DFT results

Q: What does MACE-MPA-0 (machine-learned potential) give for RhSn2 (space group Fm-3m, No. 225)?
A: The Debye temperature from elastic constants is 207.0 K.

Q: What does r2SCAN-L give for Nb2MoWS6Se2 (space group P1, No. 1)?
A: The electronic DOS in a window of about ±0.4 eV centered on the Fermi energy is 0.458 states/eV per atom.